First-principles data

| Formula | Space group | System | Theory | Remark | Result |
|---|---|---|---|---|---|
| orthorhombic CCrN₂Nb₂ | Immm | -1.5% biaxial strain parallel to (010) | PET-OMat-S (machine-learned potential) | - | frequency of the highest optical mode at Γ in the computed cell 694.5 cm⁻¹; E(ε) − E(0) 6.683 meV/atom; average in-plane normal stress (+ tensile, − compressive) -7.232 GPa |
| Cu3Pt | Pm-3m | - | EAM (force field) | - | frequency of the highest optical mode at Γ in the computed cell 280.2 cm⁻¹ |
| monoclinic ordered CsK₀.₅Rb₀.₅PtC₂ | Cm | - | HSE06 | doubtful: differences from other cells or methods may come from unequal k-meshes, smearings or other settings | frequency of the highest optical mode at Γ in the computed cell 1893 cm⁻¹ |
| monoclinic Al₂O₇Si₂ | C2/m | - | HSE06 | - | frequency of the highest optical mode at Γ in the computed cell 1272 cm⁻¹ |
| La2Se2S | R-3m | - | PET-OMat-S+D3(BJ) (machine-learned potential) | - | frequency of the highest optical mode at Γ in the computed cell 221.7 cm⁻¹ |
| orthorhombic BiIn₂S₆Sb | Pmn2₁ | - | r2SCAN | - | frequency of the highest optical mode at Γ in the computed cell 322.7 cm⁻¹; InSbS₃–InBiS₃ mixing energy (Pnma endmembers as reference) 2.325 meV/atom |
| triclinic P₃Si₂Sn | P1 | - | rVV10 | doubtful: it relaxed to a cell whose proportions differ from the given one's by over 8% | frequency of the highest optical mode at Γ in the computed cell 486.0 cm⁻¹; SiP–SnP mixing energy (R3m endmembers as reference) 25.50 meV/atom |
| rock-salt CdS | Fm-3m | - | HSEsol | - | frequency of the highest optical mode at Γ in the computed cell 263.5 cm⁻¹ |
| Bi8Te3S9 | Pm | - | PET-OMAD-S+D3(BJ) (machine-learned potential) | - | frequency of the highest optical mode at Γ in the computed cell 272.6 cm⁻¹ |
| tetragonal MnSe₄SnTl₂ | I4̄2m | - | MACE-MPA-0 (machine-learned potential) | - | frequency of the highest optical mode at Γ in the computed cell 229.1 cm⁻¹ |
| CrWSi4 | F222 | - | HSE06 | - | frequency of the highest optical mode at Γ in the computed cell 488.7 cm⁻¹ |
| SrZn2Cl2F4 | Cm | - | SevenNet-0+D3(BJ) (machine-learned potential) | - | frequency of the highest optical mode at Γ in the computed cell 422.6 cm⁻¹ |
| monoclinic Ba₂Cu₂HfS₄Se | C2/m | - | r2SCAN | - | frequency of the highest optical mode at Γ in the computed cell 320.1 cm⁻¹; Ba₂Cu₂HfS₅–Ba₂Cu₂HfSe₅ mixing energy (C2/m endmembers as reference) 11.76 meV/atom |
| WPt2Co | Cmmm | - | EAM (force field) | - | frequency of the highest optical mode at Γ in the computed cell 217.8 cm⁻¹ |
| monoclinic ordered InAs₀.₂₅P₀.₇₅ | Cm | - | PBEsol | - | frequency of the highest optical mode at Γ in the computed cell 317.7 cm⁻¹; InP–InAs mixing energy (P63mc endmembers as reference) 4.700 meV/atom |
| monoclinic Cr₂Hf₂N₆NbTi | C2 | - | PET-OMat-S (machine-learned potential) | - | frequency of the highest optical mode at Γ in the computed cell 650.5 cm⁻¹ |